| Formula | Symmetry | Case | Functional | Calculated VBM–CBM gap [eV] | experiment |
|---|---|---|---|---|---|
| cubic perovskite KMnF3 | Pm-3m | +1% biaxial strain in the (001) plane | BLYP | 2.6 | - |
| strontium hafnium bismuth antimonide (SrHfBi2Sb4) | P4/mmm, No. 123 | +3% biaxial strain in the (001) plane | DFT (PBEsol) | 0.0 | - |
| lanthanum bismuth aluminum oxide (LaBiAl2O6) | P-3m1, No. 164 | - | HSE06 hybrid DFT | 3.4 | - |
| Ta2NbAsO10 | Amm2 | -1.5% biaxial strain in the (001) plane | HSE06@PBE | 5.0 | - |
| ReB4 | Immm | +0.75% biaxial strain in the (010) plane | DFT (PBE) | 0.0 | - |
| cesium palladium iodide (Cs2PdI6) | I4/mmm, No. 139 | +1% biaxial strain in the (001) plane | HSE06@PBE | 0.9 | - |
| lead zirconium nitride (PbZrN2) | P3m1, No. 156 | - | HSEsol | 1.5 | - |
| Al3B3N5Sb | Amm2, No. 38 | - | HSE06 hybrid DFT | 0.0 | - |
| RbLuSe2 | R-3m | +1.5% uniaxial strain along [0001] | DFT (PBE) | 2.0 | - |
| germanium carbide (GeC) | Pm, No. 6 | - | rSCAN | 0.0 | - |
| titanium niobium oxide (TiNbO4) | Cmmm, No. 65 | +3% uniaxial strain along [001] | r2SCAN meta-GGA | 0.0 | - |
| InGaP2 | P-4m2 | - | HSEsol | 1.8 | InGaP2 (phase not stated): band gap = 1.8 eV |
| ruthenium cobalt nickel silicide (RuCo3NiSi10) | Imm2, No. 44 | - | r2SCAN meta-GGA | 0.0 | - |
| Ga2Li2SSe3 | Cm, No. 8 | +1% biaxial strain in the (001) plane | DFT (PBE) | 0.0 | - |
| scandium indium nitride (Sc4InN5) | Immm, No. 71 | +2.4% uniaxial strain along [001], other dimensions held | r2SCAN meta-GGA | 0.9 | - |
| indium monosulfide (InS) | P-6m2, No. 187 | on the lattice of InSe | HSE06@PBE | 1.0 | unstrained InS (β, orthorhombic, Pnnm): band gap = 2.07 eV (indirect) |